PbTa₂ (Cmcm)
functional: optB88-vdW
density of states within about 0.2 eV of the Fermi level: 0.533 states/eV per atom

Ti3TaAl2C2 (P3m1), on the lattice of Ti3TaIn2C2
functional: r2SCAN+D3(BJ)-ATM+SOC
density of states within about 0.2 eV of the Fermi level: 0.356 states/eV per atom

AuBaMg₂Si (I4mm)
functional: DFT (PBEsol)
density of states within about 0.2 eV of the Fermi level: 0.400 states/eV per atom
shear modulus (Hill average): 30.74 GPa
Young's modulus (Hill average): 77.77 GPa
elastic constant C11: 99.44 GPa
elastic constant C12: 22.62 GPa
elastic constant C13: 41.47 GPa

AgCaGaLa (F4̄3m), using the CaLaCuGa cell parameters
functional: WC
density of states within about 0.2 eV of the Fermi level: 0.667 states/eV per atom
mean Fermi velocity: 4.453 10⁵ m/s

Heusler Fe₂MnSi, (110) in-plane biaxial strain of -1.6%
functional: WC
density of states within about 0.2 eV of the Fermi level: 0.962 states/eV per atom
mean Fermi velocity: 1.346 10⁵ m/s
spin polarisation near the Fermi level: 97.91 %
largest spin moment on one atom: 2.282 μB

Ag₂CuMg (I4/mmm), (110) in-plane biaxial strain of -2.4%
functional: DFT (PBEsol)
density of states within about 0.2 eV of the Fermi level: 0.292 states/eV per atom
mean Fermi velocity: 12.00 10⁵ m/s
energy relative to the unstrained cell: 8.695 meV/atom
mean in-plane stress, positive in tension: -3.903 GPa

CSiTi₂ MAX phase, (0001) in-plane biaxial strain of +1.5%, no out-of-plane cell relaxation
functional: HISS
density of states within about 0.2 eV of the Fermi level: 0.280 states/eV per atom
energy relative to the unstrained cell: 7.971 meV/atom
mean in-plane stress, positive in tension: 6.491 GPa

hexagonal GePd₂ (P6̄2m)
functional: HSE12s
density of states within about 0.2 eV of the Fermi level: 0.168 states/eV per atom